Simulation summary

rigid-ion Morse (force field) run on monoclinic Ca2SnSiO6 (space group C2/m) (remark: doubtful: the cell and its end members may not have kept one structure) finished: mixing energy relative to CaSnO3 and CaSiO3 in the Cmcm structure = 22.49 meV atom⁻¹